Calculated properties

At the hybrid DFT (HSE06) level, F2OPb2 in P4_2/mcm shows a theoretical band gap of 3.72 eV.

At the DFT (r2SCAN) level, Pt3Si5Y2 in Ibam shows a theoretical band gap of 0.00 eV.

According to DFT (r2SCAN), SrIrBe in Imma has a theoretical band gap of 0.00 eV.

According to DD-RSH-CAM with spin-orbit coupling, chalcopyrite CdSiAs2 in I-42d has a theoretical band gap of 1.66 eV. In experiments on it, the band gap is 1.6 eV.

At the hybrid DFT (HSE06) level, LiBe(CO3)F in R3 shows a theoretical band gap of 8.13 eV.

At the hybrid DFT (HSE06) level, Pt3Rb2Se4 in Fmmm shows a theoretical band gap of 1.95 eV.

According to hybrid DFT (HSE06), C2LiN3 in Cmc2_1 has a theoretical band gap of 6.16 eV.

According to r2SCAN+U, Cl7Cu4V in F-43m has a theoretical band gap of 0.00 eV.